r2SCAN+rVV10 gives α-PbO2-type TiO2 with 1 Nd for Ti and 1 Ta for Ti in 16 formula units (lowest arrangement found, stress-free, space group P1) (remark: not checked against measurements; the α-PbO2-type cell is partly reconstructed; the α-PbO2-type cell's phonons weren't tested) a smallest unit-cell parameter of 4.613 angstrom, a length of the second-longest cell vector of 4.949 angstrom, a maximum lattice parameter of 5.508 angstrom, a cell volume per formula unit of 31.42 Å3 and a largest deviation of an atom from its ideal position of 0.73 angstrom.